Calculated properties

r²SCAN gives cubic Mg6HfO8 (space group Fm-3m, No. 225) a high-frequency dielectric constant ε∞ (r2SCAN) of 3.15.
r²SCAN gives trigonal Mg2Ga2SeS4 (space group P-3m1, No. 164) a high-frequency dielectric constant ε∞ (r2SCAN) of 5.42.
r²SCAN predicts that cubic Hf3SiO8 (space group P-43m, No. 215) has a high-frequency dielectric constant ε∞ (r2SCAN) of 4.41.
r²SCAN gives cubic copper(I) oxide (space group Pn-3m, No. 224) a high-frequency dielectric constant ε∞ (r2SCAN) of 8.31. Experiment gives it an electronic permittivity of 6.25.
r²SCAN gives K3GeTe3 (space group C2/c) a high-frequency dielectric constant ε∞ (r2SCAN) of 5.22.
r²SCAN gives rhombohedral NaSbSe2 (space group R-3m, No. 166) a high-frequency dielectric constant ε∞ (r2SCAN) of 10.71.
r²SCAN predicts that Ag2BeGeS4 (space group I-4) has a high-frequency dielectric constant ε∞ (r2SCAN) of 6.44.
r²SCAN gives SmZn3P3 (space group P63/mmc) a high-frequency dielectric constant ε∞ (r2SCAN) of 12.44.
r²SCAN predicts that SrGeO3 (space group P-1) has a high-frequency dielectric constant ε∞ (r2SCAN) of 3.01.
r²SCAN gives monoclinic MgSb4Se7 (space group C2/m, No. 12) a high-frequency dielectric constant ε∞ (r2SCAN) of 16.39.
r²SCAN gives tetragonal Cu2AlBSe4 (space group I-4, No. 82) a high-frequency dielectric constant ε∞ (r2SCAN) of 7.83.
r²SCAN gives Li3Zn(CO3)(PO4) (space group P21) a high-frequency dielectric constant ε∞ (r2SCAN) of 2.61.
r²SCAN predicts that Cu2CdSiTeSe3 (space group Cm) has a high-frequency dielectric constant ε∞ (r2SCAN) of 9.07.
r²SCAN predicts that tetragonal Ba2ZnGe2O7 (space group P-421m, No. 113) has a high-frequency dielectric constant ε∞ (r2SCAN) of 3.15.
r²SCAN gives triclinic Ag2CdGeTe3Se (space group P1, No. 1) a high-frequency dielectric constant ε∞ (r2SCAN) of 10.64.
r²SCAN predicts that anti-K2NiF4-type Ca4Bi2O has a high-frequency dielectric constant ε∞ (r2SCAN) of 8.68.
r²SCAN predicts that Mg7SiN6 (space group Ibam) has a high-frequency dielectric constant ε∞ (r2SCAN) of 4.84.
r²SCAN predicts that orthorhombic Mg2ZnSe2S (space group Cmc21, No. 36) has a high-frequency dielectric constant ε∞ (r2SCAN) of 4.63.
r²SCAN gives orthorhombic InAsSe3 (space group Cmc21, No. 36) a high-frequency dielectric constant ε∞ (r2SCAN) of 11.92.
r²SCAN gives tetragonal NbV3O10 (space group P-4m2, No. 115) a high-frequency dielectric constant ε∞ (r2SCAN) of 5.29.
r²SCAN gives rhombohedral Sr3Sb2O8 (space group R-3m, No. 166) a high-frequency dielectric constant ε∞ (r2SCAN) of 3.36.
r²SCAN gives tetragonal cadmium indium selenide (space group I-42m, No. 121) a high-frequency dielectric constant ε∞ (r2SCAN) of 6.65.
r²SCAN gives K4UO5 (space group P-1) a high-frequency dielectric constant ε∞ (r2SCAN) of 3.03.
r²SCAN predicts that 2H-SiC (space group P63mc) has a high-frequency dielectric constant ε∞ (r2SCAN) of 6.58. In experiments on it, the electronic permittivity is 6.51 (2H, in the basal plane).
r²SCAN gives monoclinic BiInO4 (space group P2/c, No. 13) a high-frequency dielectric constant ε∞ (r2SCAN) of 6.59.
r²SCAN gives monoclinic Cu2Al2Se3S (space group C2, No. 5) a high-frequency dielectric constant ε∞ (r2SCAN) of 6.71.
r²SCAN predicts that hexagonal K6ZnS4 (space group P63mc, No. 186) has a high-frequency dielectric constant ε∞ (r2SCAN) of 3.38.
r²SCAN gives orthorhombic Na2PdO2 (space group Immm, No. 71) a high-frequency dielectric constant ε∞ (r2SCAN) of 4.23.
r²SCAN gives tetragonal Ag2HgSiSe4 (space group I-42m, No. 121) a high-frequency dielectric constant ε∞ (r2SCAN) of 9.09.
r²SCAN predicts that rhombohedral ordered Bi2Te1.5S1.5 (space group R3m, No. 160) has a high-frequency dielectric constant ε∞ (r2SCAN) of 16.83.
r²SCAN gives Zn2SiO4 (space group Pbca) a high-frequency dielectric constant ε∞ (r2SCAN) of 3.19.
r²SCAN gives double perovskite barium holmium niobate a high-frequency dielectric constant ε∞ (r2SCAN) of 4.45.